compound & system & theory & remark & result \\
\hline
a-Y$_2$O$_3$ & one N2 molecule, at one cell's bottleneck, in a ring of 4 Y and 4 O atoms, centred 1.33 Å from the nearest atom of the undisturbed glass, closest contact N to O 2.00 Å & r²SCAN on r²SCAN+rVV10 geometries & not checked against measurements; a learned potential made the glass; bonds of the glass change; the gas is partly an ion, which semilocal DFT favours; a lower path may be missing; counted from a lower form of the glass & diffusion activation energy E$_D$ (maximum along the most favourable pathway through the glass, measured from the most stable site) 3.30 eV \\
a-TiSi$_2$O$_6$ & one He atom, at one cell's bottleneck, in a ring of 3 Ti, 3 Si and 6 O atoms, centred 2.26 Å from the nearest atom of the undisturbed glass, closest contact He to O 2.40 Å & rev-vdW-DF2 on r²SCAN+rVV10 geometries & not checked against measurements; a learned potential made the glass; counted from a lower form of the glass & diffusion activation energy E$_D$ (maximum along the most favourable pathway through the glass, measured from the most stable site) 0.34 eV \\
amorphous MgAl2O4 & one N2 molecule & r²SCAN+rVV10 & not checked against measurements; a learned potential made the glass; in some cells a lower path may be missing, or the gas is partly an ion, which semilocal DFT favours, or what the saddle joins is unconfirmed, or the top is approximate, as no saddle converged & median percolation barrier for diffusion through 5 glass cells, each measured from its deepest site 2.93 eV; E$_{diff}$ incl. ZPE (top of easiest path through the glass vs. lowest site, median of 5 cells) 2.90 eV \\
a-Al$_2$SiO$_5$ & one Kr atom & r²SCAN+rVV10 & not checked against measurements; a learned potential made the glass; in some cells counted from a lower form of the glass, or one of the path's saddles is unconfirmed, so the barrier may be too low & median percolation barrier for diffusion through 5 glass cells, each measured from its deepest site 3.53 eV; E$_{diff}$ incl. ZPE (top of easiest path through the glass vs. lowest site, median of 5 cells) 3.54 eV \\
a-La$_2$Si$_2$O$_7$ & one H2O molecule & r²SCAN on r²SCAN+rVV10 geometries & not checked against measurements; a learned potential made the glass; for the intact gas, which may also react with the glass; in some cells what the saddle joins is unconfirmed, or the barrier is only a lower bound for its path, or a lower path may be missing, or counted from a lower form of the glass, or a lower site may be missing, or the energy may include a settling of the glass & median percolation barrier for diffusion through 5 glass cells, each measured from its deepest site 1.84 eV \\
a-LaAlO$_3$ & one Ar atom & PBE0-D3(BJ) on r²SCAN+rVV10 geometries & not checked against measurements; a learned potential made the glass; in some cells one of the path's saddles is unconfirmed, so the barrier may be too low, or counted from a lower form of the glass, or a structure isn't fully relaxed & median percolation barrier for diffusion through 5 glass cells, each measured from its deepest site 2.44 eV \\
amorphous SiOₓ with x = 1.75 (modelled as Si40O70) & one He atom & PBE0-D3(BJ) on r²SCAN+rVV10 geometries & not checked against measurements; the glass is a bond-switching model; in some cells a structure isn't fully relaxed & median percolation barrier for diffusion through 5 glass cells, each measured from its deepest site 0.26 eV \\
amorphous GeSe2 & one NH3 molecule, at one cell's bottleneck, centred 2 Å from the nearest atom of the undisturbed glass, closest contact H to Se 2.40 Å & r²SCAN+rVV10 & not checked against measurements; a learned potential made the glass; a lower path may be missing; counted from a lower form of the glass; the top is approximate, as no saddle converged & diffusion activation energy E$_D$ (maximum along the most favourable pathway through the glass, measured from the most stable site) 0.96 eV \\